We ran RPBE on rescaled PBEsol geometries on the close-packed A-step edge (square microfacet) on the (111) face of NiSi2 (CaF2 structure type, without reconstruction, one-layer-tall step) (remark: the same calculation in r2SCAN+rVV10 missed its lab check; not converged with the slab's thickness or the k-mesh) and found that its step line energy normalized to that of the B step (close-packed, triangular microfacet) is 2.05.